Computed values

compound  space group  case  theory  remark  result
SiCl2N(CH3)2(ads) → SiClN(CH3)2(ads) + Cl(ads) on Si-terminated Mo5Si3(110)  -  -  rev-vdW-DF2  -  Si–Cl distance in the transition state, breaking bond 2.65 Å; magnitude of the imaginary frequency at the transition state in the rigid-slab approximation 117 cm^-1; transition-state net Bader charge of the adsorbate -0.50 e; ZPE difference between transition state and initial state -0.03 eV
bare Ir(111)  -  N atom (in C2H5N; bonded to 2 C, and to 2 Ir of the surface) of the adsorbed product of the step NMe2* → MeN=CH2* + H* (earlier: NMe2 is adsorbed alone), coverage 0.98 per nm²  r2SCAN ΔSCF on r2SCAN+rVV10 geometries  not checked against measurements; the product may have lower forms  core-level N 1s binding-energy shift (relative to N bonded to H and 2 C in gaseous HNMe2, after adding the adsorbate-free surface's work function) -0.82 eV; initial-state part of the N 1s shift (relative to N bonded to H and 2 C in gaseous HNMe2, after adding the adsorbate-free surface's work function) 3.52 eV; final-state (screening) part of the N 1s shift (relative to N bonded to H and 2 C in gaseous HNMe2, after adding the adsorbate-free surface's work function) -4.34 eV
cubic Y2O3  Ia-3  antimony substitutional on yttrium, Y site type: 6 × O at mean 2.28 Å, spin polarization 0 μB at q = -2 and 1 μB at q = -3  HISS  it has rearranged away from the named sites; one charge is never the lowest (negative U); one vibration describes it poorly; from an extrapolated curve; such barriers missed their lab check, and real ones can be far lower  nonradiative electron capture barrier in the Marcus approximation, charge state -2 before capture 0.38 eV
intermediate in the gas-phase formation of HfH2I2 and BH2I from HfHI3 and BH3 via ligand exchange  -  S = 0, new bonds formed and old bonds not yet broken  PBE0-D3(BJ)//ωB97X-D3(BJ)  not checked against measurements  ΔH_298 with respect to the isolated reactants -113.4 kJ/mol
the reaction AlH2Cl* → AlH2* + Cl* on Al/Cu-terminated θ-CuAl2(101)  -  -  harmonic transition-state theory on optB88-vdW//rev-vdW-DF2  the same calculation in rev-vdW-DF2 missed its lab check on barriers  log10 k_fwd (s⁻¹) at 200 °C 10.9; log10 k_fwd (s⁻¹) at 300 °C 11.3; log10 k_fwd (s⁻¹) at 400 °C 11.5; log₁₀(k_−1/s⁻¹), reverse step, per site with θ = 1 for each reacting adsorbate, T = 300 °C 11.6; log10 γ at 300 °C, γ = reaction probability per gas-surface collision 0.0
Mg3CdTe4  P-43m  La on Mg's site, an ordered alloy  r2SCAN+rVV10  this charge state isn't settled  Q_Bader(La), q = -1 1.67 e
BP (F-43m) with Be on 3.12% of the B sites (1.3×10²¹ cm⁻³)  -  periodic array of neutral dopants, at the undoped r2SCAN lattice  r2SCAN meta-GGA  the same calculation in HSE06 missed its lab check  effect of spin-orbit interaction on the optical effective mass m*_opt (pure host, rigid bands, equal hole count) 1 %
hydroxylated α-cristobalite SiO2(101) with 4.9 single silanols per nm²  -  reaction O-Sb(OEt)2* + H2O + H2O → O-Sb(OH)(OEt)* + EtOH + H2O (co-reactant's ligand exchange; following O-H* + Sb(OEt)3 → O-Sb(OEt)2* + EtOH; the grafted Sb is bonded to one O of the surface), in-plane supercell area 1.63 nm²  transition-state theory on ωB97M-V//r2SCAN+rVV10 with a CCSD(T) cluster correction  r2SCAN+rVV10 missed its lab check on barriers; the products lie above the transition state  log10 k (s⁻¹) for barrier crossing from the adsorbed state, 100 °C 0.1; log10 k (s⁻¹) for barrier crossing from the adsorbed state, 200 °C 2.6; log10 k (s⁻¹) for barrier crossing from the adsorbed state, 300 °C 4.1; log10 k (s⁻¹) for barrier crossing from the adsorbed state, 400 °C 5.3
amorphous form of Ga2O3  -  O atom (bonded to 3 Ga; 3.15 Å from the defect) at interstitial H (charge -1; as a hydroxyl; nearest metals Ga at 2.4 Å, Ga at 2.4 Å, Ga at 2.5 Å, Ga at 3.0 Å and Ga at 3.2 Å)  LAK on r2SCAN geometries  such values missed their lab check; a learned potential made the glass; metals trap two of the electrons  nuclear quadrupole coupling constant C_Q of ¹⁷O 5.74 MHz
isolated Pd adatom on the bare InAs(110) surface  -  -  r2SCAN+rVV10  this method missed its lab check on metal adatoms; the adatom is metastable, as it's lower once it enters or rearranges the surface; it lies within the top layers, so is no ordinary adatom  atomic adsorption energy with respect to the isolated atom (negative means binding) -3.697 eV
hydroxylated α-Al2O3(0001), with 15.3 bridging OH per nm²  -  Si atom (in a molecule with no bond to the surface; bonded to 2 H and 2 N) of intact adsorbed SiH2(NEt2)2, coverage 0.73 per nm²  PBEsol ΔSCF on r2SCAN+rVV10 geometries  its lab check passed, but had no case like this  EB(Si 2p3/2) (adsorbate-free surface E_vac = 0, calibrated to one experimental line) 105.25 eV
aqueous cleavage of the Si-Sb bond of SiF3-SbH2 (a cluster model of antimony-doped silicon) by F⁻  -  associative attack at 1 molar etchant, with 3 more water molecules included explicitly  DLPNO-CCSD(T)/CBS//B3LYP-D4 plus ωB97M-V/SMD solvation  this method missed its lab check  free energy of the pre-reaction complex with respect to the isolated reactants at 25 °C 37.6 kJ/mol; Gibbs free energy of the first intermediate (adduct) relative to the separated reactants at 25 °C -15.2 kJ/mol; Gibbs free energy of TS2 (Si–O bond formation) relative to the separated reactants at 25 °C 7.8 kJ/mol; second-intermediate free energy referenced to the free reactants (adduct, 25 °C) 1.0 kJ/mol; Gibbs free energy of TS3 (Si-Sb bond cleavage) relative to the separated reactants at 25 °C 14.6 kJ/mol; G_rel of intermediate 3 (bond cleaved, new substituent on the central atom, 25 °C, zero at isolated reactants) -6.0 kJ/mol
SiO2 film on the Si(110) substrate  -  O atom (bonded to 2 Si at 1.61 to 1.65 Å with an angle of 152°; 3.4 Å from the defect's centre; 0.4 Å into the amorphous SiO2 from the interface) at interstitial O (charge 0; 0.7 Å into the Si from the interface) in a stack  PBEsol ΔSCF on HSE06 geometries  atoms' shifts narrowly missed their lab check; one small model of the interface  O 1s core-electron binding energy shift (ΔCEBE), zeroed at the interior average of the amorphous SiO2 film without the defect -0.93 eV; initial-state term of the O 1s XPS chemical shift, measured from the mean peak position within the amorphous SiO2 layer of the model without the defect 0.07 eV; final-state contribution to the O 1s core-level shift relative to the mean line inside defect-free amorphous SiO2 -1.00 eV
cleavage of the Si-C bond of SiF3-CH2Cl by water in aqueous solution, with SiF3-CH2Cl as a cluster model of a low-k film as made or after a plasma  -  pure water, 3 explicit water molecules added, via the associative pathway  ωB97M-V/C-PCM//B3LYP-D4  this method missed its lab check; no saddle was found, so a constrained structure stands in for it  relative Gibbs energy of TS1 (Si-O formation, 25 °C, separated reactants taken as zero) 25.7 kJ/mol
GaAs  -  complex formed by the gallium vacancy and a nitrogen substitutional on arsenic, lowest-energy configuration for each charge state  DD-r2SCAN  the spin is unsure  defect relaxation volume in charge state -1 at EF = E_VBM -30.1 Å3; relaxation volume for q = -1, EF at the CBM -48.3 Å3; formation energy shift per percent of tensile biaxial (001) strain, q = -1, at EF = EV 161 meV/%; dE_f/dε for uniaxial stress ∥ [110] (ε > 0 in tension, q = -1, EF = E_VBM, min. over orientations) 27 meV/%; upper limit over orientations of the formation energy vs. tensile strain slope, uniaxial stress along [110], charge -1, Fermi energy at the valence band edge 131 meV/%
adsorbate-free monoclinic ZrO2(001) surface  -  ordered monolayer of the thiol C18H38S (R-SH → RS* + H*, R = octadecyl, H* on a surface anion), packing density 3.73 molecules/nm², 1 per supercell  r2SCAN+rVV10 on rev-vdW-DF2 geometries  this kind of calculation missed its lab check; such changes were mostly too negative; the surface may rebuild to a lower form  work function change upon coating (vacuum level shift, no band bending) -1.03 eV
otherwise H-covered Si(111)  -  band of the bend of GeH bonded to three Si (2 modes per cell) at the reacting site before the step Cl* + H* → HCl(g) (at two neighbouring top atoms (Ge-Cl and Ge-H)), 1.2 nm² cell  r2SCAN+rVV10  -  min. harmonic freq. in the band 566 cm^-1; max. harmonic freq. in the band 575 cm^-1
third intermediate in the aqueous cleavage of the Si-O bond of Si(NH2)(OH)2-OSiH3 (a cluster model of silicon oxynitride) by two HF  -  3 further explicit waters, etchant at 1 mol/L, its parts already together, associative path; at this point: adduct  B3LYP-D4/C-PCM  -  Si(central)–O(leaving) bond length 1.897 Å
reaction NiCp(NO)* → Ni(cyclo[CCHCHCHCH])(NO)* + H* on Ni-terminated δ-Ni2Si(100) (axes b < a < c) precovered with 3.8 Cl per nm²  -  slab cell with a surface area of 1.05 nm²  rev-vdW-DF2  this method missed its lab check on clean surfaces' barriers; the layer rearranges into a higher form than its reference, and a lower one may exist; no saddle was found on the path  E_max of the proposed path vs. gas-phase reactant -1.04 eV; E_max(covered) − E_max(clean) along the proposed path, each referenced to the gas 0.82 eV
β-Si3N4(0001) slab terminated by 6.0 NH2 and 6.0 NH per square nanometer of surface  -  C atom (in a molecule with no bond to the surface; bonded to 4 C) of intact adsorbed dicobalt hexacarbonyl tert-butylacetylene, adsorbed at an areal density of 0.67/nm²  HSE06 ΔSCF on r2SCAN+rVV10 geometries  its lab check passed, but had no case like this  EB(C 1s) (adsorbate-free surface E_vac = 0, calibrated to one experimental line) 290.28 eV
MgO  -  iron at an interstitial site, charge state +3, 5 unpaired electrons  r2SCAN + T-matrix  not checked against measurements; the defect's scattering is probably a little low; a charged defect's resonance can depend on the cell's size; leaves out scattering by the defect's spin or reorientation  lowest resonant phonon-scattering frequency, sharp or broad, from the scattering phase shifts 2.9 THz
adsorbate-free Co(0001)  -  reacted SnCl4 (split into Sn (on Co) and 4 × Cl (on Co)), adsorbed at an areal density of 1.19/nm²  r2SCAN on r2SCAN+rVV10 geometries  other products may be lower  work function Φ of the adsorbate/substrate system 4.84 eV
Si40O70 model of amorphous SiOₓ with x = 1.75  -  reaction Si-O + HBr → Si-Br + H-O of one molecule with one Si-O bond, attack at the Si of one SiO4 unit, 1.64 Å bond picked for low final-state energy, leaving O shared by 2 Si with a bridging angle of 128°  PBE0-D3(BJ) on r2SCAN+rVV10 geometries  barely checked against measurements; the glass is a bond-switching model; other bonds change too; probably about 0.2 eV too low, to judge by coupled cluster on molecules; a higher saddle may lie on the way  transition-state energy relative to the gas-phase molecule and pristine glass 2.52 eV; reaction barrier measured from the molecule's most stable state beside the bond 2.66 eV
bare Cu2O(111)  -  C atom (in C2H5; bonded to 3 H and C) of reacted GaEt3 (split into C4H10Ga (on O) and C2H5CuO (with CuO from the slab, with no bond to the surface)), coverage 0.81 per nm²  r2SCAN on r2SCAN+rVV10 geometries  another termination may be more stable; the surface is metastable, as it has a lower form; includes a rearrangement of the slab; other products may be lower  Bader charge on C in the ground state 0.07 e; Bader charge of C with the core hole (hole charge included) -1.11 e; Bader electrons gained by the adsorbate upon core-hole creation (overestimates the charge transfer) 0.19